Calculated properties

With Boltzmann equation in the hybrid HSE06, we obtain for beta-boron trioxide (temperature: 300) a directionally averaged HSE06 κL at 300 K of 120.44 W m⁻¹ K⁻¹, a lowest directional lattice thermal conductivity at 300 K from the Boltzmann transport equation with HSE06 of 108.84 W m⁻¹ K⁻¹, a ratio of κL along the most conductive direction to that along the least conductive at 300 K (Boltzmann transport, HSE06) of 1.17, a phonon ⟨Γ/ω⟩ at 300 K (HSE06, BTE) of 0.32 % and a proportion of lattice thermal conductivity due to interband phonon tunnelling at 300 K (Boltzmann transport, HSE06) of 0.29 %. In the lab, B2O3 (amorphous) shows a thermal conductivity of 0.58 W/(m K) (300 K).
Calculations on Gd3CuO6 (No. 2) (temperature: 300) with Boltzmann equation in the hybrid HSE06 (remark: without scattering by spins) yield a directionally averaged HSE06 κL at 300 K of 3.49 W m⁻¹ K⁻¹, a lowest directional lattice thermal conductivity at 300 K from the Boltzmann transport equation with HSE06 of 2.94 W m⁻¹ K⁻¹ and a ratio of κL along the most conductive direction to that along the least conductive at 300 K (Boltzmann transport, HSE06) of 1.33.
Calculations on strontium pyroantimonate weberite (temperature: 300) with Boltzmann equation in the hybrid HSE06 yield a directionally averaged HSE06 κL at 300 K of 3.6 W m⁻¹ K⁻¹, a lowest directional lattice thermal conductivity at 300 K from the Boltzmann transport equation with HSE06 of 3.12 W m⁻¹ K⁻¹, a ratio of κL along the most conductive direction to that along the least conductive at 300 K (Boltzmann transport, HSE06) of 1.42, a phonon ⟨Γ/ω⟩ at 300 K (HSE06, BTE) of 2.49 % and a proportion of lattice thermal conductivity due to interband phonon tunnelling at 300 K (Boltzmann transport, HSE06) of 14.02 %.
With Boltzmann equation in the hybrid HSE06, we obtain for Ho2SeS2 (No. 70) (temperature: 300) a directionally averaged HSE06 κL at 300 K of 3.07 W m⁻¹ K⁻¹, a lowest directional lattice thermal conductivity at 300 K from the Boltzmann transport equation with HSE06 of 2.94 W m⁻¹ K⁻¹, a ratio of κL along the most conductive direction to that along the least conductive at 300 K (Boltzmann transport, HSE06) of 1.10, a phonon ⟨Γ/ω⟩ at 300 K (HSE06, BTE) of 1.49 % and a proportion of lattice thermal conductivity due to interband phonon tunnelling at 300 K (Boltzmann transport, HSE06) of 5.82 %.